Calculated properties

- 2L In2S3 (α-In2Se3 type, fourfold sides outward, AbBcA BaCcB), 8 GPa pressure applied perpendicular to the layers, first letter is the lowest site, anion sites in capitals: rev-vdW-DF2 (remark: not checked against measurements; a layer's own planes slip at some shifts, so it may keep its form only by symmetry) interlayer spacing between the facing atomic planes 2.262 Å, electrostatic potential step (vacuum above minus below) 30.1 mV, interlayer shear mode of rigid layers 33.4 cm-1, interlayer breathing mode of rigid layers 55.7 cm-1, mean electrostatic potential at the upper layer's atoms minus the lower's 28.1 mV
- bilayer of GaSe-type GaInS2 (S-Ga-In-S from the bottom) on PtSe2 in AbC AccA stacking, registry given bottom first, anions in caps, strained to a shared lattice constant a: r2SCAN+rVV10 (remark: not checked against measurements) interlayer spacing between the facing atomic planes 3.108 Å, electrostatic potential step (vacuum above minus below) -277.1 mV, interlayer shear mode of rigid layers 15.3 cm-1, interlayer breathing mode of rigid layers 25.2 cm-1, electron transfer from the lower layer to the upper -4.08 ×10¹² cm⁻²
- a bilayer of GaSe-type Ga2SSe (S-Ga-Ga-Se from the bottom) on GaSe-type Ga2SSe (Se-Ga-Ga-S from the bottom) in AbbA BccB stacking, sites lettered from the bottom, anions in capitals: r2SCAN+rVV10 (remark: not checked against measurements) interlayer spacing between the facing atomic planes 3.152 Å, electrostatic potential step (vacuum above minus below) -3.6 mV, interlayer shear mode of rigid layers 15.3 cm-1, interlayer breathing mode of rigid layers 27.4 cm-1, mean electrostatic potential at the upper layer's atoms minus the lower's -4.5 mV, electron transfer from the lower layer to the upper 0.45 ×10¹² cm⁻²
- an antiparallel bilayer of GaSe-type AlSe on ZrS2 in AbC AccA stacking, sites lettered from the bottom, anions in capitals, strained to a common lattice: optB86b-vdW (remark: not checked against measurements; sensitive to the choice of valence shells) interlayer spacing between the facing atomic planes 3.090 Å
- AP-stacked heterobilayer of GaSe-structured AlS over PtS2 with the AbC AccA stacking sequence, registry given bottom first, anions in caps, strained to a shared lattice constant a: rev-vdW-DF2 (remark: not checked against measurements) interlayer spacing between the facing atomic planes 2.998 Å, electrostatic potential step (vacuum above minus below) 254.1 mV, interlayer shear mode of rigid layers 21.6 cm-1, interlayer breathing mode of rigid layers 35.0 cm-1
- stack of two identically oriented CdCl2 monolayers arranged as AbC AbC, stacking sequence read from the bottom up, capital letters denote anions: optB86b-vdW (remark: not checked against measurements) interlayer spacing between the facing atomic planes 2.950 Å, interlayer shear mode of rigid layers 16.7 cm-1, interlayer breathing mode of rigid layers 31.6 cm-1